Calculated properties

compound & case & method & remark & O 1s BE shift (initial state only) vs. mean O BE of the defect-free film [eV] & initial-state O 1s core-level binding energy shift relative to the same atom in the defect-free structure [eV] \\
\hline
InGaZnO$_4$ with an amorphous structure & O atom (bonded to 1 In, 1 Ga and 2 Zn; to 1 Ga and 2 Zn without the defect; 2.83 Å from the defect) at interstitial H (charge -1; as H on metal; nearest metals In at 1.8 Å, Zn at 2.0 Å, In at 2.2 Å, In at 2.7 Å and Zn at 2.8 Å) & DFT (r2SCAN) & not checked against measurements; a learned potential made the glass; usually not the lowest form at this charge; without the cell's charged background, about 0.2 eV higher per unit of positive charge; with the core hole its sign may differ & -0.26 & -0.11 \\